Calculated properties

GGA-PBEsol predicts that a single iridium adatom on iridium (111) with platinum on a quarter of the top-layer lattice sites (remark: the same calculation in r2SCAN+rVV10 missed its lab check on metal adatoms; the added element's arrangement is assumed) has an adsorption energy relative to the free atom (negative = bound) of -6.259 eV.
PBEsol on HSE06 geometries predicts that As on N's site next to a vacancy of N in wurtzite GaN [P63mc] (charge 0, spin 1/2, about Cs symmetry, nucleus: Ga with 3 N at 1.95 to 1.97 Å and 1 Ga at 2.61 Å, 3.21 Å from the atom with the most spin) has a C_Q(⁶⁹Ga) of 21.0 MHz and an atomic spin population (Voronoi partitioning) of 0.093 electrons.
transition-state theory on rev-vdW-DF2//r2SCAN+rVV10 (no better than guessing on published processes) gives the initial uptake of MoCl5 after the inhibitor aniline (100 Pa; a full layer wherever it stays) on TiSi2(001) (C54, bare) vs. SiO2 (amorphous, 4.1 OH/nm²) (precursor partial pressure 10 Pa) (remark: this method missed its lab check on sticking probabilities; first steps on ideal surfaces, not a film's selectivity; one patch of a glass that a learned potential made; the limits are for a further step that takes 1 s or no time; the slab has a lower form; this approach missed its lab check on selectivity; uptake on SiO2 may be too low; uptake on TiSi2(001) is rough) a lower limit of log10(uptake rate on TiSi2(001) / uptake rate on SiO2) at 250 °C of -20.6, a lower limit of log10(uptake rate on TiSi2(001) / uptake rate on SiO2) at 400 °C of -16.0, a lower limit of log10(uptake rate on TiSi2(001) / uptake rate on SiO2) at 550 °C of -14.2, a log10 of the TiSi2(001)/SiO2 uptake rate ratio, upper limit, at 250 °C of -16.1, a log10 of the TiSi2(001)/SiO2 uptake rate ratio, upper limit, at 400 °C of -12.5 and a log10 of the TiSi2(001)/SiO2 uptake rate ratio, upper limit, at 550 °C of -10.2.
ωB97M-V//ωB97X-D3(BJ) predicts that the gas-phase ion-pair formation e⁻ + Si(NMe2)(OMe)2 → Si(NMe2)(OMe)⁺ + OCH3⁻ + e⁻ (remark: not checked against measurements) has a thermochemical threshold E_th(0 K) of 9.22 eV.
transition-state theory on r2SCAN+rVV10 predicts that the reaction SiH3Me → SiH2Me* + H* (SiH3Me = methylsilane) on Ge(100)-(2×1), with one H on each dimer atom (1.28 nm² cell, gas at 10 Pa) (remark: this method missed its lab check on sticking probabilities; the product can fall back, so it assumes a further step that takes 1 s; with estimated vibrations) has a log10 of the site-normalised net rate (s⁻¹) at 150 °C, parallel reactions not considered of -18.0, a log10 of the site-normalised net rate (s⁻¹) at 250 °C, parallel reactions not considered of -14.2, a log10 of the site-normalised net rate (s⁻¹) at 350 °C, parallel reactions not considered of -11.6 and a log10 of the site-normalised net rate (s⁻¹) at 450 °C, parallel reactions not considered of -10.2.
r2SCAN meta-GGA predicts that interstitial N in TiAl [P4/mmm] (most stable site, N next to 2 Al and 4 Ti, N taken from NH3 with release of H2) (remark: not checked against measurements; run without spin, though r2SCAN would give the crystal moments) has an E_sol (no ZPE) of -1.30 eV and a dissolution energy including zero-point vibrational energy of -1.73 eV.
r2SCAN meta-GGA gives an In atom (bonded to 6 O; 3.77 Å from the defect) at an O vacancy holding one H (charge +1; as H on metal; the missing O was bonded to 4 In; nearest metals In at 2.0 Å, In at 2.5 Å, In at 2.6 Å, In at 3.0 Å and In at 3.7 Å) in a-In2O3 (remark: such values missed their lab check, which had only other elements; a learned potential made the glass) a QCC C_Q for In-115 of 180 MHz and an electric field gradient asymmetry parameter of 0.49.
optB88-vdW//rev-vdW-DF2 gives an adlayer of NO on Al/Ir-terminated IrAl(110) (1.02 nm² cell) (remark: not checked against measurements) a mean energy of adsorption per adsorbed species at 1.0 nm⁻² (more negative = stronger binding, zero = unbound) of -1.91 eV, a mean energy of adsorption per adsorbed species at 3.9 nm⁻² (more negative = stronger binding, zero = unbound) of -1.79 eV, a mean energy of adsorption per adsorbed species at 5.9 nm⁻² (more negative = stronger binding, zero = unbound) of -1.72 eV, a mean energy of adsorption per adsorbed species at 7.8 nm⁻² (more negative = stronger binding, zero = unbound) of -1.68 eV, a mean energy of adsorption per adsorbed species at 9.8 nm⁻² (more negative = stronger binding, zero = unbound) of -1.50 eV and a mean energy of adsorption per adsorbed species at 11.7 nm⁻² (more negative = stronger binding, zero = unbound) of -1.41 eV.
r2SCAN + transition-state theory with r2SCAN vibrations predicts that W5Si3 [I4/mcm] (at stoichiometry) (remark: this method missed its lab check on diffusion in compounds; leaves out a mechanism that could be faster; a lower path may exist) has an E_a(D_f.u., ∥ c, 300 °C) for net transport of whole formula units, non-tracer of 3.50 eV, a log10 D_c of whole formula units (D_c in cm²/s, net transport along c, not tracer) at 100 °C of -48.2, a log10 D_c of whole formula units (D_c in cm²/s, net transport along c, not tracer) at 300 °C of -31.7, a log10 D_c of whole formula units (D_c in cm²/s, net transport along c, not tracer) at 400 °C of -27.2, a frequency factor D_0 for net mass transport of complete formula units along [001], not tracer diffusion of 0.1 cm²/s and a ΔV* of the net-transport diffusivity of whole formula units (not tracer), along c of 0.45 atomic volumes.
DFT-LDA gives w-Al0.75Sc0.25N:In with In at 16.7% of cation sites (0 GPa, Al28Sc12In8N48 quasirandom supercell, single configuration) a basal-plane static dielectric constant at fixed strain of 9.94 and a static dielectric tensor component ε_33 at fixed strain of 12.60.
LAK on r2SCAN geometries gives an O atom (bonded to 2 In and 1 Zn; 3.34 Å from the defect) at an O vacancy (charge 0; the missing O was bonded to 2 In and 2 Zn; nearest metals In at 1.4 Å, Zn at 1.8 Å, In at 2.4 Å, Zn at 2.8 Å and In at 3.8 Å) in a-InGaZnO4 (remark: such values missed their lab check; a learned potential made the glass) a ¹⁷O quadrupolar coupling constant C_Q of -2.16 MHz.
transition-state theory on optB88-vdW//r2SCAN+rVV10 predicts that MoO2Cl2 adsorbed on a full inhibitor layer of acetic acid (bound by AcOH + NH2* → C2H3O2* + NH3; 4.3 per nm²), less one molecule per cell, on a-Si3N4 with an areal density of 4.3 per nm² for NH2 and 4.3 per nm² for NH (cell footprint 1.16 nm²) (remark: not checked against measurements; one patch of a glass that a learned potential made; the slab has a lower form; with estimated vibrations) has an Arrhenius desorption activation energy of the intact molecule at 400 °C of 1.28 eV, a log10(k_des/s⁻¹) for molecular desorption at 250 °C of 5.3, a log10(k_des/s⁻¹) for molecular desorption at 400 °C of 8.1 and a log10(k_des/s⁻¹) for molecular desorption at 550 °C of 9.8.
harmonic transition-state theory on r2SCAN+rVV10//rev-vdW-DF2 predicts that the reaction Ni(CH2CHCH2)(Cp)* → Ni(cyclo[CCHCHCHCH])(CH2CHCH2)* + H* on Si-terminated NiSi2(111) precovered with 5.2 I per nm² (1.15 nm² of surface per periodic cell) (remark: the same calculation in rev-vdW-DF2 missed its lab check on clean surfaces' barriers; the surface itself rearranges; DFT didn't follow the whole path; may be too fast, as any rise to the separated fragments isn't counted) has a log10 of the forward rate coefficient in s⁻¹ at 200 °C of -9.6, a log10 of the forward rate coefficient in s⁻¹ at 300 °C of -5.8, a log10 of the forward rate coefficient in s⁻¹ at 400 °C of -3.1 and a decadic logarithm of the reactive sticking coefficient at 300 °C in the absence of blocking by the layer of -14.8.
ωB97M-V//ωB97X-D3(BJ) predicts that the gas-phase dissociation InHMeCl⁻ → InMeCl⁻ + H (remark: not checked against measurements) has an energy change on dissociation at 0 K of 1.74 eV.
r2SCAN+rVV10//rev-vdW-DF2 gives the reaction Pt(MeCp)* + H* → Pt* + MeCpH* on Si-terminated PtSi(011) (axes b < a < c) (MeCpH: 1-methylcyclopentadiene) (remark: the same calculation in rev-vdW-DF2 missed its lab check; the saddle is only one stage's, and another may be higher; DFT didn't follow the whole path; the saddle is mainly another motion than the bond's breaking) an E_a relative to separately adsorbed reactants of 1.97 eV.
r2SCAN meta-GGA gives an O atom (bonded to 1 Ga and 3 Zn; 2.69 Å from the defect) at interstitial H (charge +1; as a hydroxyl; nearest metals Zn at 2.4 Å, Zn at 2.5 Å, In at 2.5 Å, Zn at 2.5 Å and Ga at 2.6 Å) in amorphous In-Ga-Zn oxide (In:Ga:Zn = 5:1:6) (remark: not checked against measurements; a learned potential made the glass; without the cell's charged background, about 0.2 eV higher per unit of positive charge; with the core hole its sign may differ) an O 1s XPS binding energy shift (initial-state approximation) referenced to the mean of all O sites in the defect-free film of 0.27 eV and an initial-state O 1s core-level binding energy shift relative to the same atom in the defect-free structure of 0.12 eV.
GGA-PBEsol gives Pb impurity at the Σ9 (221)[1-10] symmetric tilt grain boundary in face-centered cubic Al (A = 0.96 nm² per solute) (remark: the same calculation in r2SCAN missed its lab check) a segregation energy at the preferred site with respect to the substitutional position in bulk Al (negative = exothermic) of -0.65 eV.
HSE06-D3(BJ)//r2SCAN+rVV10 predicts that the etch step (*Si)SiF3 + H2O(g) → *SiH + SiF3(OH)(g) (H2O breaking the last Si-Si back bond; once the site has reacted with 2 F2) on Si(100)(2×1) with two F atoms per dimer (one on each Si) (computational cell spanning 1.18 nm² in the surface plane) (remark: r2SCAN+rVV10 missed its lab check on barriers; a higher saddle may lie on the way; may include the relief of strain in an etched pit; the saddle covers only a later part of the step; the saddle covers only part of the step) has a transition-state energy relative to the adsorbed products of 1.89 eV.
r2SCAN+rVV10 gives one Ne atom in H-free a-SiO_xC_y with 9 at.% C (cell composition Si42C10O64) (saddle point at a single cell's diffusion bottleneck, in an Si7O7 ring, centered 2.28 Å from the closest atom of the guest-free glass, closest contact d(Ne–O) = 2.43 Å) (remark: the glass is a bond-switching model) a Bader charge on Ne of -0.03 e, a maximum displacement magnitude among the glass matrix atoms of 0.16 Å and a glass strain energy of 0.07 eV.
a mean-field microkinetic model on optB88-vdW//rev-vdW-DF2 (worse than guessing on published processes) gives thermal ALD of Ru on Ru(10-15) from alternating pulses of ruthenocene (RuCp2) and O3 (doses: 10 Pa for 2 s then 100 Pa for 10 s, with 5 s purges) (remark: this model missed its lab check; every site acts as a step edge in the model; the precursor already loosens a ligand as it lands; the model has no sink for the precursor's carbon, so any that stays limits growth; saturation is unsure, as dense layers rebuild the surface; self-limited growth) a net growth per cycle (GPC) of Ru at 200 °C of 1.8 atoms/nm², a net growth per cycle (GPC) of Ru at 300 °C of 2.3 atoms/nm² and a net growth per cycle (GPC) of Ru at 400 °C of 2.8 atoms/nm².
r2SCAN with semicore states predicts that an O atom (bonded to 3 In and 1 Zn at 1.93 to 2.26 Å) in a-InGaZnO (In:Ga:Zn = 5:1:3) (quenched structure 4, no defects) (remark: such values missed their lab check; a learned potential made the glass) has a ¹⁷O quadrupolar coupling constant C_Q of 2.47 MHz.
GGA-PBEsol predicts that orthorhombic Pca2_1 HfO2 with La and Al on 6.25% and 6.25% of the cation sites and compensating V_O on 3.12% of the O sites (0 GPa, Hf28La2Al2O62 quasirandom supercell, single configuration) (remark: not checked against measurements; the polar phase is strongly distorted) has a bulk modulus (Voigt–Reuss–Hill average) of 185 GPa and an arithmetic mean of the Voigt and Reuss shear moduli of 78 GPa.
rev-vdW-DF2 gives the elementary step CH3C(O)CHC(CH2)O* + * → CH2C(O)CHC(CH2)O* + H* on Ni(111) (remark: this method missed its lab check) a barrier height from the adsorbed reactant to the transition state of 0.59 eV.
DFT-LDA gives As-doped wurtzite Al0.75Sc0.25N (2.08% anion substitution) (0 GPa, Al36Sc12N47As quasirandom supercell, single configuration) a c-axis longitudinal acoustic velocity with piezoelectric stiffening of 9.04 km/s.
PBEsol ΔSCF on r2SCAN+rVV10 geometries predicts that a C atom (bonded to 2 H and 2 C) of intact adsorbed EtCOOH on pristine NiAl(110) (coverage = 1.08/nm2) (remark: not checked against measurements; the hole is probably overscreened in this small cell; a charge-transfer final state, so the main line may lie higher) has a core-level C 1s binding-energy shift (relative to C bonded to 2 H and 2 C in gaseous EtCOOH, after adding the adsorbate-free surface's work function) of -0.31 eV.
RPBE//r2SCAN+rVV10 predicts that the reaction Hf* + 4 F* + CH3COOH(g) → Hf vacancy + HfF3(CH3COO)(g) + HF(g) at a top Hf atom (originally bonded to 6 F) on HfF4 (100) surface (simulation cell with a 1.52 nm² cross-section parallel to the surface) (remark: r2SCAN+rVV10 missed its lab check on which materials etch) has a ΔE_overall per atom removed of 1.10 eV.
ωB97M-V without VV10//ωB97X-D3(BJ) predicts that gaseous FeI (name: iron monoiodide) (remark: not checked against measurements; a ground state's spin is unsure) has an average static electronic dipole polarizability of 11.8 Å³.
r2SCAN meta-GGA gives O vacancy near the amorphous Al2O3/amorphous InGaZn4O7 interface (d = 2.2 Å from interface 1 into a-InGaZn4O7, local coordination 4 × Zn) (remark: one site in one model; a metastable level in HSE06; the glass itself may hold the carrier; a lower structure may be missing; the same calculation in HSE06 missed its lab check) a +2/+1 trap level above the valence band edge of amorphous InGaZn4O7 of 1.25 eV.
r2SCAN meta-GGA gives Y on Zr's site at the I2 stacking fault on (0001) in Zr [P63/mmc] (remark: not checked against measurements) an E_seg at the site nearest the fault plane, negative for binding of 0.059 eV and an E_seg at the most stable site near the fault, negative for binding of 0.033 eV.
harmonic transition-state theory on r2SCAN+rVV10//rev-vdW-DF2 predicts that the surface reaction Al(CH3)3F(ads) + TiF3(ads) → Al(CH3)2F(ads) + Ti(CH3)F3(ads) on Al-terminated Al3Ti(110) (remark: the same calculation in rev-vdW-DF2 missed its lab check on barriers) has a log10(k_rev/s⁻¹) at 300 °C, per site at unit coverages of 1.9.
ωB97M-V//ωB97X-D3(BJ) gives the dissociation of gaseous W(C6H6)(CO)2⁻ into W(C6H6)(CO)⁻ and CO (remark: not checked against measurements; a ground state's spin is unsure) an energy change on dissociation at 0 K of 2.77 eV.
LAK predicts that GaNb4S8 [F-43m] (r2SCAN structure) has a mean Fermi velocity v_F of 1.59 ×10⁵ m/s.